DFT (LDA) predicts that CaPPd₂Sb (I4mm, #107) (remark: doubtful: it includes the strain energy of another functional's geometry) has a formation enthalpy of -0.77 eV/atom.
r2SCAN+D3(BJ)-ATM gives AgNaRb₂Se₄Ti (C222, #21) (remark: without LO-TO splitting) an ω_max(Γ) of 334 cm-1.
DFT (LDA) predicts that SeSn (P3m1, #156) (remark: doubtful: it relaxed to a cell whose proportions differ from the given one's by over 8%) has a lowest zone-center optical phonon frequency (negative if imaginary) of 133.6 cm-1.
WC predicts that BeFH (I2₁2₁2₁, #24) (biaxial ε∥ = -3%, (100) plane) has a calculated bandgap of 6.51 eV.
BEEF-vdW predicts that IrLa₄Zn₃ (P4/mmm, #123) has a volume per atom of 26.1 Å³/atom.
DFT-HSE06 predicts that wurtzite GeSi (P = 4 GPa) has a lattice constant a of 3.854 Å, a c-axis lattice parameter of 6.367 Å, a ρ_calc of 4.084 g cm⁻³, an avg. NN distance rNN of 2.365 Å, a shortest center-to-vertex distance in the Ge coordination polyhedron of 2.365 Å and a longest Ge bond length in the first coordination shell of 2.381 Å.
SevenNet-l3i5 (machine-learned potential) gives MnN₂Ni₅Sn₂ (I4/mmm, #139) a θD from the mean sound velocity of 284.8 K.
PBEsol+SOC predicts that B2 CoHf has a DOS near EF (about ±0.4 eV) of 0.952 states/eV per atom, a largest single-site spin moment (m_max) of 0.809 μ_B and a magnitude of the largest atomic orbital magnetic moment of 0.056 μ_B.